Calculated properties

[optB86b-vdW on r²SCAN geometries] TiN (Fm-3m), Au migration by the vacancy mechanism, on N's site, paired with a vacancy of N (remark: the same calculation in r2SCAN missed its lab check): activation energy of diffusion at a fixed vacancy concentration = 3.40 eV
[PBEsol on r²SCAN geometries] cubic ruthenium monoaluminide (Pm-3m), vacancy-mediated migration of Mg, substituting for Ru, as a complex with a vacant Ru site (remark: the same calculation in r2SCAN missed its lab check; an upper bound): activation energy of diffusion at a fixed vacancy concentration = 2.18 eV
[optB86b-vdW on r²SCAN geometries] cubic nickel monoaluminide (Pm-3m), vacancy-mediated migration of Sn, substituting for Al, as a complex with a vacant Al site (remark: the same calculation in r2SCAN missed its lab check; an upper bound): activation energy of diffusion at a fixed vacancy concentration = 1.53 eV
[PBEsol on r²SCAN geometries] tetragonal dititanium nitride (P4_2/mnm), vacancy-mediated migration of Ni, substituting for Ti, as a complex with a vacant Ti site (remark: the same calculation in r2SCAN missed its lab check): activation energy of diffusion at a fixed vacancy concentration = 1.83 eV
[optB86b-vdW on r²SCAN geometries] cubic hafnium mononitride (Fm-3m), vacancy-mediated migration of Ag, substituting for N, as a complex with a vacant N site (remark: the same calculation in r2SCAN missed its lab check): activation energy of diffusion at a fixed vacancy concentration = 3.15 eV
[DFT (r2SCAN)] Al3Sc (Pm-3m), Ru migration by the vacancy mechanism, on Al's site, paired with a vacancy of Al (remark: this method missed its lab check): activation energy of diffusion at a fixed vacancy concentration = 2.05 eV
[optB86b-vdW on r²SCAN geometries] ZrN (Fm-3m), Co migration by the vacancy mechanism, on N's site, paired with a vacancy of N (remark: the same calculation in r2SCAN missed its lab check): activation energy of diffusion at a fixed vacancy concentration = 2.93 eV
[PBEsol on r²SCAN geometries] hexagonal AlTi2C (P6_3/mmc), vacancy-mediated migration of Mo, substituting for Al, as a complex with a vacant Al site (remark: the same calculation in r2SCAN missed its lab check; an upper bound): activation energy of diffusion at a fixed vacancy concentration = 0.75 eV
[PBEsol on r²SCAN geometries] V2N (P-31m), Cu migration by the vacancy mechanism, on V's site, paired with a vacancy of V (remark: the same calculation in r2SCAN missed its lab check): activation energy of diffusion at a fixed vacancy concentration = 2.51 eV
[RPBE on r²SCAN geometries] orthorhombic titanium disilicide (Fddd), vacancy-mediated migration of Au, substitutional on the Si site, paired with V_Si, lattice parameters a < b < c (remark: the same calculation in r2SCAN missed its lab check): activation energy of diffusion at a fixed vacancy concentration = 0.40 eV
[PBEsol on r²SCAN geometries] TaC (Fm-3m), Ag migration by the vacancy mechanism, on C's site, paired with a vacancy of C (remark: the same calculation in r2SCAN missed its lab check): activation energy of diffusion at a fixed vacancy concentration = 3.16 eV
[DFT (r2SCAN)] trigonal ditantalum carbide (P-3m1), vacancy-mediated migration of Co, substituting for Ta, as a complex with a vacant Ta site (remark: this method missed its lab check): activation energy of diffusion at a fixed vacancy concentration = 2.30 eV